Computed values

- rubidium niobate (R3m), on the lattice of KNbO3: HSE06 theoretical Eg 3.6 eV
- ordered Cs0.5Rb1.5TlAgTe2 (Pm): OFR2 electron effective mass m* 0.41 m_0
- ordered InTe0.5S0.5 (Pmn21): HSE06 (remark: doubtful: the k-points may have missed a band edge, or a crossing of bands) theoretical Eg 1.3 eV
- InAg2PdCo (P3m1), +1.6% biaxial strain in the (0001) plane: MACE-MPA-0 (machine-learned potential) atomic volume 19 Å3/atom